Calculations on CuSi<sub>2</sub> (space group #225) with LDA yield an atomic volume of 14 Å³ per atom.

With r2SCAN, we obtain for SnSe (space group #187) a Debye temperature Θ<sub>D</sub> from the average sound velocity of 151.8 K. Measurements on SnSe (orthorhombic, Pnma) find a Debye temperature of 210 K (80 K).

With PET-OMat-S+D3(BJ) (machine-learned potential), we obtain for ordered Sb<sub>2</sub>Se<sub>0.25</sub>S<sub>1.25</sub>Te<sub>1.5</sub> (space group #6) a Voigt–Reuss–Hill shear modulus of 15.47 GPa, an aggregate Young's modulus Y (VRH) of 39.42 GPa, a Poisson's ratio (Voigt–Reuss–Hill average) of 0.274, a longitudinal sound speed in the polycrystalline material of 2.910 km/s, an isotropic aggregate V<sub>S</sub> of 1.623 km/s and a Debye temperature Θ<sub>D</sub> from the average sound velocity of 177.2 K.

Calculations on La3AuN3 (space group P4/mmm) with r2SCAN yield an a-axis length of 3.767 Å, a c-axis length of 9.108 Å, a crystallographic density D<sub>x</sub> of 8.424 g/cm3, an average nearest-neighbor distance of 2.343 Å, a d<sub>min</sub>(N–first shell) of 2.093 Å and a first-shell N bond distance (max.) of 2.664 Å.

With MACE-MPA-0+D3(BJ) (machine-learned potential), we obtain for Cs<sub>2</sub>BaPb<sub>2</sub>Te<sub>4</sub> (space group #12) a Voigt–Reuss–Hill shear modulus of 7.60 GPa, an aggregate Young's modulus Y (VRH) of 19.33 GPa, a Poisson's ratio (Voigt–Reuss–Hill average) of 0.272, a longitudinal sound speed in the polycrystalline material of 2.076 km/s, an isotropic aggregate V<sub>S</sub> of 1.162 km/s and a Debye temperature Θ<sub>D</sub> from the average sound velocity of 109.5 K.

Calculations on Sr<sub>3</sub>Al<sub>2</sub>Ge<sub>2</sub> (space group #71) (-2.25% biaxial strain in the (100) plane, other dimensions held) with r2SCAN yield an electronic density of states near the Fermi level (within about 0.2 eV) of 0.266 states/eV per atom, a total energy per atom referenced to zero strain of 10.69 meV atom⁻¹ and an average in-plane stress (σ<sub>xx</sub> + σ<sub>yy</sub>)/2 (tensile > 0) of -2.696 GPa.

Calculations on Co<sub>2</sub>Pt<sub>2</sub>Cu<sub>3</sub> (space group #107) with HSE06 yield a total magnetic moment per atom of 0.7 μB/atom.

Calculations on ScCu<sub>2</sub>O<sub>4</sub> (space group #88) with PBEsol yield a total magnetic moment per atom of 0.1 μB/atom.